First-principles data

Q: What does rev-vdW-DF2 give for solid Al3(NMe2)3H6 (molecular solid, P21/c, 4 f.u. per primitive cell)?
A: The mass density is 1.041 g/cc, the lattice constant along the unique axis is 8.624 Å and the lowest zone-center optical phonon frequency is 24 cm-1.

Q: What does r2SCAN+rVV10 give for HfO$_{2}$ in the tetragonal P42/nmc phase with 6.25% barium and 6.25% molybdenum substitution on the cation sublattice (relaxed lattice parameters and positions (zero stress), one Hf$_{28}$Ba$_{2}$Mo$_{2}$O$_{64}$ SQS, no configurational averaging) (remark: the tetragonal cell is distorted, and is tetragonal only on average)?
A: The ρ is 9.833 g/cc and the effective polar optical phonon frequency is 230 cm-1.

Task: estimate the r2SCAN+rVV10 result for sodium- and scandium-codoped wurtzite ZnO, with 4.17% and 4.17% of cation sites occupied, respectively (relaxed lattice parameters and positions (zero stress), one Zn$_{44}$Na$_{2}$Sc$_{2}$O$_{48}$ SQS, no configurational averaging).
Answer: ρ 5.497 g/cc, effective polar phonon frequency perpendicular to c 406 cm-1 and effective IR-active phonon frequency for E ∥ c 372 cm-1

Task: estimate the r2SCAN+rVV10 result for tetragonal ZrO$_{2}$:Ge (P42/nmc, Ge at 6.25% of cations) (Zr$_{30}$Ge$_{2}$O$_{64}$ SQS supercell, one configuration, matched to the polar phase's (111) plane at -2% biaxial strain, own lowest-energy orientation).
Answer: ρ 6.059 g/cc and effective polar optical phonon frequency 215 cm-1

Task: estimate the PBEsol result for W$_{36}$Si$_{24}$N$_{40}$ in amorphous form (quenched from the melt) (remark: a learned potential made the glass).
Answer: ρ 10.3 g/cc

Task: estimate the r2SCAN+rVV10 result for O-deficient, Cr-doped monoclinic ZrO$_{2}$ (P21/c), 6.25% of cation sites holding Cr and 1.56% of O sites empty for charge neutrality (relaxed lattice parameters and positions (zero stress), one Zr$_{30}$Cr$_{2}$O$_{63}$ SQS, no configurational averaging).
Answer: ρ 5.721 g/cc and effective polar optical phonon frequency 350 cm-1

Q: What does r2SCAN+rVV10 give for polar Pca2₁ HfO$_{2}$ with anion-site N at 3.12% and charge-compensating O vacancies at 1.56% of the O sites (+2% biaxially strained (001) film, modeled with a cell of Hf$_{32}$O$_{61}$N$_{2}$)?
A: The ρ is 10.201 g/cc and the effective polar optical phonon frequency is 290 cm-1.

Task: estimate the r2SCAN+rVV10 result for O-deficient, Gd-doped monoclinic Hf$_{0.5}$Zr$_{0.5}$O$_{2}$ (P21/c), 6.25% of cation sites holding Gd and 1.56% of O sites empty for charge neutrality (Hf$_{15}$Zr$_{15}$Gd$_{2}$O$_{63}$ SQS supercell, one configuration, matched to the polar phase's (111) plane at +2% biaxial strain, own lowest-energy orientation).
Answer: ρ 8.180 g/cc and effective polar optical phonon frequency 336 cm-1

Task: estimate the r2SCAN+rVV10 result for the P42/nmc tetragonal modification of ZrO$_{2}$ (in-plane lattice fixed to the polar phase's (001) plane at -1% biaxial strain, most stable orientation of this phase).
Answer: ρ 6.140 g/cc and effective polar optical phonon frequency 223 cm-1

Q: What does PBEsol give for Mo$_{80}$O$_{20}$ in amorphous form (quenched from the melt) (remark: a learned potential made the glass)?
A: The ρ is 9.46 g/cc.

Q: What does PBEsol give for amorphous Co65Al35 (melt-quenched, begun with parallel moments) (remark: one sample is partly crystalline; a learned potential made the glass)?
A: The ρ is 6.87 g/cc.

Task: estimate the rev-vdW-DF2 result for solid Nb(C9H20N3)(NMe2)4 (C9H20N3 has SMILES CCN=C([N-]C(C)(C)C)N(C)C) (molecular crystal, space group P21/c, Z = 4 in the primitive cell, hypothetical structure based on the Ta analogue).
Answer: mass density 1.269 g/cc, lattice constant along the unique axis 14.419 Å and lowest zone-center optical phonon frequency 19 cm-1

Task: estimate the r2SCAN+rVV10 result for magnesium- and tungsten-codoped wurtzite GaN, with 25% and 8.33% of cation sites occupied, respectively (relaxed lattice parameters and positions (zero stress), one Ga$_{32}$Mg$_{12}$W$_{4}$N$_{48}$ SQS, no configurational averaging).
Answer: ρ 5.698 g/cc, effective polar phonon frequency perpendicular to c 486 cm-1 and effective IR-active phonon frequency for E ∥ c 471 cm-1

Q: What does r2SCAN+rVV10 give for wurtzite-structure Al$_{0.75}$Sc$_{0.25}$N with 6.25% cation-site occupancy by zirconium and 2.08% charge-compensating metal-site vacancies ((0001) film, in-plane biaxial strain +3%, a single quasi-random Al$_{32}$Sc$_{12}$Zr$_{3}$N$_{48}$ configuration)?
A: The ρ is 3.484 g/cc, the effective polar phonon frequency perpendicular to c is 571 cm-1 and the effective IR-active phonon frequency for E ∥ c is 299 cm-1.

Q: What does r²SCAN give for amorphous Ti42Si8N50 (remark: not checked against measurements; a learned potential made the glass)?
A: The density is 4.37 g/cm³ and the rough bulk modulus is 180 GPa.

Q: What does r2SCAN+rVV10 give for P21/c Hf$_{0.5}$Zr$_{0.5}$O$_{2}$ with 12.5% of the cations replaced by Gd and 12.5% by Nb (relaxed lattice parameters and positions (zero stress), one Hf$_{12}$Zr$_{12}$Gd$_{4}$Nb$_{4}$O$_{64}$ SQS, no configurational averaging)?
A: The ρ is 7.785 g/cc and the effective polar optical phonon frequency is 329 cm-1.

Task: estimate the r2SCAN+rVV10 result for tetragonal HfO$_{2}$:Ti (P42/nmc, Ti at 12.5% of cations) (relaxed lattice parameters and positions (zero stress), one Hf$_{28}$Ti$_{4}$O$_{64}$ SQS, no configurational averaging) (remark: the tetragonal cell is distorted, and is tetragonal only on average; the atoms moved further after the cell was relaxed, which leaves some stress).
Answer: ρ 9.792 g/cc

Q: What does PBEsol give for randomly placed Ir vacancies in IrAl (Pm-3m) (6.1 per 100 lattice sites, or 12% of the Ir sites)?
A: The mass density is 12.4 g/cc and the volume dilatation referred to a perfect lattice of as many sites (uncertain by no less than 0.5 percentage points) is -1.8 %.

Q: What does r2SCAN+rVV10 give for polar orthorhombic (Pca21) Hf$_{0.5}$Zr$_{0.5}$O$_{2}$ with Sr on 6.25% of the cation sites and compensating vacancies on 3.12% of the O sites (relaxed lattice parameters and positions (zero stress), one Hf$_{15}$Zr$_{15}$Sr$_{2}$O$_{62}$ SQS, no configurational averaging)?
A: The ρ is 7.952 g/cc and the effective polar optical phonon frequency is 297 cm-1.

Task: estimate the rev-vdW-DF2 result for solid W(C4H6)3 (C4H6 has SMILES C=CC=C) (molecular crystal, space group P63/m, 2 formula units per primitive cell, hypothetical packing copied from the Mo analogue, an ordered model of a disordered crystal).
Answer: mass density 2.224 g/cc, lattice constant a 7.256 Å, lattice constant c 11.337 Å and lowest zone-center optical phonon frequency 34 cm-1

Task: estimate the PBEsol result for N atoms randomly occupying interstitial sites in CoSi (P2$_{1}$3) (concentration of 12.0 per 100 host sites) (remark: not fully relaxed).
Answer: mass density 6.37 g/cc and volume dilatation referred to a perfect lattice of as many sites (uncertain by no less than 0.5 percentage points) 11.6 %

Q: What does r2SCAN+rVV10 give for B-doped tetragonal (P42/nmc) Hf$_{0.5}$Zr$_{0.5}$O$_{2}$ with B on 6.25% of cation sites and compensating vacancies on 1.56% of O sites (relaxed lattice parameters and positions (zero stress), one Hf$_{15}$Zr$_{15}$B$_{2}$O$_{63}$ SQS, no configurational averaging) (remark: the tetragonal cell is distorted, and is tetragonal only on average)?
A: The ρ is 7.924 g/cc and the effective polar optical phonon frequency is 276 cm-1.

Task: estimate the PBEsol result for N atoms randomly occupying interstitial sites in RuAl (Pm$\bar{3}$m) (concentration of 6.1 per 100 host sites).
Answer: mass density 7.91 g/cc and volume dilatation referred to a perfect lattice of as many sites (uncertain by no less than 0.5 percentage points) 3.3 %

Task: estimate the PBEsol result for randomly placed W vacancies in WC (P-6m2) (5.9 per 100 lattice sites, or 12% of the W sites) (remark: some light atoms bonded to each other).
Answer: mass density 14.2 g/cc and volume dilatation referred to a perfect lattice of as many sites (uncertain by no less than 0.5 percentage points) -1.2 %